Computed values

- Al1 Li1 S4 (P2_1/c), (111) face: RPBE RPBE ΔE_ads(*O) 0.95 eV